Simulation summary

α-NaSbS₂ was studied in r2SCAN+rVV10, where its m_h* along the heaviest direction equals 0.84 m0, its splitting between the top two valence bands at the VBM equals 0.90 eV, its minimum energy separation to the next conduction band for states near the CBM equals 0.00 eV and its minimum energy spacing between the highest and second-highest valence bands near the band edge equals 0.82 eV. Sb4(AsO4)3(PO4) (P21/m) was studied in r2SCAN meta-GGA, where its m_h* along the heaviest direction equals 6.90 m0, its splitting between the top two valence bands at the VBM equals 0.02 eV, its minimum energy separation to the next conduction band for states near the CBM equals 0.00 eV, its minimum energy spacing between the highest and second-highest valence bands near the band edge equals 0.00 eV, its energy separation between the CBM and the opposite-spin conduction band edge equals 0.00 eV and its absolute VBM offset between spin channels equals 0.00 eV. TlSbS2 (Pm) was studied in r2SCAN meta-GGA, where its m_h* along the heaviest direction equals 0.82 m0, its splitting between the top two valence bands at the VBM equals 0.93 eV, its minimum energy separation to the next conduction band for states near the CBM equals 1.11 eV, its minimum energy spacing between the highest and second-highest valence bands near the band edge equals 0.83 eV and its maximum electron or hole effective mass over all directions (r2SCAN) equals 0.82 m0. Within r2SCAN meta-GGA, orthorhombic SrGa₂O₄ (No. 62) is found to have a m_h* along the heaviest direction of 6.54 m0, a splitting between the top two valence bands at the VBM of 0.13 eV, a minimum energy separation to the next conduction band for states near the CBM of 1.27 eV, a minimum energy spacing between the highest and second-highest valence bands near the band edge of 0.00 eV, an energy separation between the CBM and the opposite-spin conduction band edge of 0.00 eV and an absolute VBM offset between spin channels of 0.00 eV.